LAK predicts that an O vacancy in a stack of orthorhombic Hf0.5Zr0.5O2 between TiN(111) electrodes with 5.6 more O per nm² (3.8 Å from the electrode's outer plane at interface 2, in the orthorhombic Hf0.5Zr0.5O2, at a site bonded to 1 Hf + 2 Zr, 6.3×10¹³ per cm²) (remark: one site in one model) has a Bader electron transfer from the defect to the electrode of -0.01. LAK predicts that Ti_Si in an amorphous-SiO2 stack between TiN(001) electrodes carrying 1.7×10¹⁴ additional O per cm² (N = 8.6×10¹³ cm⁻², 2.1 Å from the electrode's outermost plane at interface 1, site with 1 N and 3 O bonds) (remark: one site in one model) has a Bader electron transfer from the defect to the electrode of -0.53 and a charge state of the Ti atom by Bader charge partitioning of 2.15 e. LAK gives O interstitial in a TiN(111)-electroded amorphous HfO2 stack with 5.2 extra O atoms per nm² of area (interface #2, 1.3 Å from the electrode's outermost atomic layer, 8.6×10¹³/cm²) (remark: one site in one model; the defect moves or rebonds away from this site; unstable Bader basins) a Bader electron transfer from the defect to the electrode of 0.04 and a charge state of the O atom by Bader charge partitioning of -1.43 e. r2SCAN gives the Nb_Si substitution in the Ru(0001)/amorphous SiO2/Ru(0001) sandwich containing 1.1 extra O per nm² (2.5 Å from the outermost electrode plane at interface 1, site bonded to 4 O, 10.5×10¹³ cm⁻²) (remark: one site in one model) a Bader electron transfer from the defect to the electrode of 0.38, a closest-neighbor bond length of the Nb atom, to O of 1.8 Å and a charge state of the Nb atom by Bader charge partitioning of 2.57 e. PBEsol predicts that O_i in an a-HfO2 stack with TaN(001) electrodes on both sides (interface #1, 2.1 Å from the electrode's outermost atomic layer, 8.0×10¹³/cm²) (remark: one site in one model) has a Bader electron transfer from the defect to the electrode of -0.56 and a charge state of the O atom by Bader charge partitioning of -1.29 e. r2SCAN predicts that an O vacancy in a stack of monoclinic HfO2(010) between W(110) electrodes with 5.6 more O per nm² (1.9 Å from the electrode's outer plane at interface 2, at a site bonded to 2 Hf + 1 W, 9.4×10¹³ per cm²) (remark: one site in one model) has a Bader electron transfer from the defect to the electrode of 0.83 and a shortest interatomic distance across the vacancy (W–Hf) of 3.22 Å. PBEsol gives the Al_Si substitution in the Mo(110)/amorphous SiO2/Mo(110) sandwich containing 1.8 extra O per nm² (distance to the outermost electrode plane 3.2 Å, interface 1, in am-SiO2, coordination 4 O, sheet density 8.9×10¹³ cm⁻²) (remark: one site in one model) a Bader electron transfer from the defect to the electrode of -0.34 and a charge state of the Al atom by Bader charge partitioning of 2.52 e.